Calculated properties

Fe2Ge (P-3m1) by r2SCAN → ε2^inter(0.5 eV) 53, ε2^inter(0.75 eV) 43, ε2^inter(1 eV) 28, ε2^inter(1.25 eV) 19, ε2^inter(1.5 eV) 21, ε2^inter(2 eV) 21
orthorhombic Zn6Rh5Mg (No. 71) by r2SCAN → ε2^inter(0.5 eV) 37, ε2^inter(0.75 eV) 27, ε2^inter(1 eV) 25, ε2^inter(1.25 eV) 25, ε2^inter(1.5 eV) 26, ε2^inter(2 eV) 19
orthorhombic Al3Cu2NiHfY2 (No. 38) by r2SCAN → ε2^inter(0.5 eV) 64, ε2^inter(0.75 eV) 35, ε2^inter(1 eV) 26, ε2^inter(1.25 eV) 22, ε2^inter(1.5 eV) 21, ε2^inter(2 eV) 19
monoclinic Zn2Cu5Ni5 (No. 12) by r2SCAN → ε2^inter(3 eV) 11, ε2^inter(5 eV) 8.7
tetragonal Cu2LaSb2O4Se2 (No. 139) by r²SCAN+rVV10 → ε2^inter(0.5 eV) 28, ε2^inter(0.75 eV) 4.2, ε2^inter(1 eV) 1.7, ε2^inter(1.25 eV) 2.3, ε2^inter(1.5 eV) 3.3, ε2^inter(2 eV) 3.8
tetragonal AgCu4Pd3 (No. 139) by r2SCAN → ε2^inter(3 eV) 9.2, ε2^inter(5 eV) 5.9
orthorhombic Au2Y3Ca (No. 26) by r2SCAN → ε2^inter(3 eV) 8.1, ε2^inter(5 eV) 6.4
tetragonal Cu2Zr2Mg (No. 127) by r2SCAN → ε2^inter(0.5 eV) 63, ε2^inter(0.75 eV) 47, ε2^inter(1 eV) 41, ε2^inter(1.25 eV) 30, ε2^inter(1.5 eV) 24, ε2^inter(2 eV) 19
triclinic Sn2Au4Ag3 (No. 2) by r2SCAN → ε2^inter(3 eV) 9.7, ε2^inter(5 eV) 4.5
tetragonal Ag4AsSe5 (No. 79) by r2SCAN → ε2^inter(3 eV) 12, ε2^inter(5 eV) 7.3
rhombohedral Cd4RbAs3 (No. 166) by r²SCAN+rVV10 → ε2^inter(3 eV) 17, ε2^inter(5 eV) 7.1
tetragonal CuNi3Sr2As4 (No. 115) by r2SCAN → ε2^inter(3 eV) 8.1, ε2^inter(5 eV) 8.0